{"compound": "GaAl5As6", "space_group": "P31m", "method": "MS2", "enthalpy of mixing ΔH_mix from the P63mc end members GaAs and AlAs [meV atom⁻¹]": 0.701}